Pb3Ge5 (Cm); DFT-r2SCAN; density of states at the Fermi level: 0.169 states/eV per atom
Ti4In2CO (P-3m1); DFT-PBEsol; density of states at the Fermi level: 0.540 states/eV per atom